Simulation summary

We ran ωB97M-V//ωB97X-D3(BJ) on gaseous OsMe2⁻ (quartet, anion of: dimethylosmium) and found that its E_elec(S = 1/2) − E_elec(S = 3/2) is 0.37 eV. We ran ωB97M-V//ωB97X-D3(BJ) on gaseous Mo(dmae)2⁺ (quartet, cation of: bis(2-dimethylaminoethoxo)molybdenum) (remark: the doublet is spin-contaminated, so the true gap may differ much) and found that its E_elec(S = 1/2) − E_elec(S = 3/2) is 0.51 eV. We ran PBE0-D3(BJ)//ωB97X-D3(BJ) on gaseous CoBr⁻ (quartet, anion of: cobalt monobromide) (remark: the doublet is spin-contaminated, so the true gap may differ much; a ground state's spin is unsure) and found that its E_elec(S = 1/2) − E_elec(S = 3/2) is 0.39 eV. When gaseous NiCl2(NMe3)⁺ (quartet, in loosely held pieces, cation of: dichloro(trimethylamine)nickel) is calculated with r²SCAN-D4//ωB97X-D3(BJ) (remark: the doublet is spin-contaminated, so the true gap may differ much), the E_elec(S = 1/2) − E_elec(S = 3/2) is 0.58 eV.